Computed values

K2V2O5 (Cc, no. 9) by r²SCAN+U -> volume per atom 15.9 Å³ per atom
PtVO4 (I41md, no. 109) by r2SCAN meta-GGA -> volume per atom 10.3 Å³ per atom
CaSnS2 (Pmmn, no. 59) by vdW-DF-cx -> volume per atom 23.6 Å³ per atom
Na2NbSbO6 (R3, no. 146) by r2SCAN meta-GGA -> volume per atom 12.9 Å³ per atom